Computed values

Q: What does MACE-MPA-0 (machine-learned potential) give for Ba2RuSnO6 (space group P4/mmm)?
A: The B_0 is 142 GPa.

Task: estimate the DFT-PBE result for Zn4AlVO8 (space group P2/m) (+0.8% uniaxial strain along [001]).
Answer: a 5.236 angstrom, b lattice parameter 2.975 angstrom, lattice parameter c 9.502 angstrom, crystal density 5.258 g/cm^3, average nearest-neighbor distance 1.907 angstrom and shortest Al–neighbor distance in the first coordination shell 1.927 angstrom

Task: estimate the DFT (r2SCAN) result for ordered Mg0.5Cd0.25Zn0.25O (space group Pm, no. 6).
Answer: CBM effective mass 0.29 m_e

Task: estimate the DFT-PBE result for RuRh (space group C2/m, no. 12) (-0.8% (100) biaxial strain).
Answer: cell volume per atom 14 Å^3/atom

Task: estimate the SCAN result for a nanosheet of ordered W0.5Mo0.5S2 (uniaxial strain ε_xx = +0.75%, x ∥ shortest lattice vector).
Answer: E_vac − E_VBM 6.1 eV

Task: estimate the WC result for HfMoN (space group P3m1) (remark: doubtful: it includes the strain energy of another functional's geometry).
Answer: ΔH_f -0.9 eV per atom

Task: estimate the DFT-PBEsol result for GeBi2Te4 (space group I-4m2, no. 119).
Answer: ΔH_f 0.0 eV per atom
Measurements on GeBi2Te4 (R-3m) find a formation enthalpy of -114 kJ/mol, or -0.169 eV/atom.

Task: estimate the DFT-PBE result for AuZr2 (space group I4/mmm) (remark: without LO-TO splitting).
Answer: maximum zone-center phonon frequency (no LO-TO splitting) 208 1/cm